| compound | case | method | remark | result |
|---|---|---|---|---|
| amorphous HfO2 with 6.7 OH per nm² | reaction O-H* + HfCpCl3 → O-Hf(C5H5)Cl2* + HCl (HfCpCl3 = trichloro(cyclopentadienyl)hafnium) at a full inhibitor layer of (dimethylamino)trimethylsilane (bound by SiMe3(NMe2) + H* → SiC3H9* + C2H7N; 2.5 per nm²), 1.19 nm² cell, gas at 10 Pa | transition-state theory on optB88-vdW//r²SCAN+rVV10 | not checked against measurements; from a constrained structure, not a true saddle; one patch of a glass that a learned potential made; with estimated vibrations | Arrhenius parameter Ea for the rate constant from the adsorbed state at 250 °C 1.45 eV; log10 of the reactive sticking coefficient at 250 °C -12.7 |
| clean copper (111) surface | reaction HfCp(NMe2)3 → C11H22HfN3* + H* (by C-H scission; HfCp(NMe2)3 = (cyclopentadienyl)tris(dimethylamido)hafnium) at a full inhibitor layer of butyltrihydroxysilane (bound by Si(nBu)(OH)3 → SiC4H11O3* + ½ H2; 5.4 per nm²), 1.48 nm² supercell, gas pressure 10 Pa | transition-state theory on optB88-vdW//r²SCAN+rVV10 | not checked against measurements; a surface atom is drawn up, over an unknown barrier; from a constrained structure, not a true saddle; the reference layer relaxed to a lower form; with estimated vibrations | Arrhenius parameter Ea for the rate constant from the adsorbed state at 250 °C 3.43 eV; log10 of the rate constant from the adsorbed state in s⁻¹ at 250 °C -20.3; log10 of the reactive sticking coefficient at 250 °C -33.2 |
| bare TiN(100) surface | reaction Ru(tmm)(CO)3 → Ru(tmm)(CO)2* + CO* (Ru(tmm)(CO)3 = tricarbonyl(trimethylenemethane)ruthenium) at a full inhibitor layer of 1-octanethiol (bound by OctSH → C8H17S* + ½ H2; 5.6 per nm²), less one molecule per cell,, 1.78 nm² supercell, gas pressure 10 Pa | transition-state theory on rev-vdW-DF2//r²SCAN+rVV10 | not checked against measurements; a higher saddle may lie on the way; from a constrained structure, not a true saddle; its electronic state is in doubt; the reference layer relaxed to a lower form; with estimated vibrations | Arrhenius parameter Ea for the rate constant from the adsorbed state at 250 °C 2.73 eV; log10 of the rate constant from the adsorbed state in s⁻¹ at 250 °C -15.0; log10 of the forward rate per site in s⁻¹ at 250 °C, ignoring the reverse reaction -25.7 |
| clean ruthenium (10-10) surface | reaction Hf(NMe2)4 → C8H23HfN4* + H* (by C-H scission; Hf(NMe2)4 = tetrakis(dimethylamido)hafnium) at a full inhibitor layer of (dimethylamino)trimethylsilane (bound by SiMe3(NMe2) → SiC5H14N* + ½ H2; 2.2 per nm²), less one molecule per cell,, 0.92 nm² supercell, gas pressure 10 Pa | transition-state theory on optB88-vdW//r²SCAN+rVV10 | not checked against measurements; crowded by its periodic images; its electronic state is in doubt; r2SCAN+rVV10's magnetism here may be an artefact; with estimated vibrations | Arrhenius parameter Ea for the rate constant from the adsorbed state at 250 °C 0.43 eV; log10 of the rate constant from the adsorbed state in s⁻¹ at 250 °C 4.2 |
| clean tungsten (110) surface | reaction Mo(cht)(CO)3 → Mo(cht)(CO)2* + CO* (Mo(cht)(CO)3 = tricarbonyl(cycloheptatriene)molybdenum) at a full inhibitor layer of butanal (bound by butanal → C4H7O* + ½ H2; 4.0 per nm²), less one molecule per cell,, 1.48 nm² supercell, gas pressure 10 Pa | transition-state theory on optB88-vdW//r²SCAN+rVV10 | not checked against measurements; a higher saddle may lie on the way; from a constrained structure, not a true saddle; the inhibitors move aside, over an unknown barrier; with estimated vibrations | Arrhenius parameter Ea for the rate constant from the adsorbed state at 250 °C 0.66 eV; log10 of the rate constant from the adsorbed state in s⁻¹ at 250 °C 7.1; log10 of the forward rate per site in s⁻¹ at 250 °C, ignoring the reverse reaction 4.1 |
| α-cristobalite SiO2(101) with 4.9 single silanols per nm² | reaction O-H* + HfCp(NMe2)3 → O-Hf(C5H5)(NMe2)2* + HNMe2 (HfCp(NMe2)3 = (cyclopentadienyl)tris(dimethylamido)hafnium), 1.63 nm² cell, gas at 10 Pa | transition-state theory on optB88-vdW//r²SCAN+rVV10 | r2SCAN+rVV10 missed its lab check on sticking probabilities; a lower path may exist | Arrhenius parameter Ea for the rate constant from the adsorbed state at 250 °C 0.05 eV; log10 of the rate constant from the adsorbed state in s⁻¹ at 250 °C 12.3; log10(k_rev/s⁻¹) at 250 °C 5.4; log10 of the reactive sticking coefficient at 250 °C 0.0 |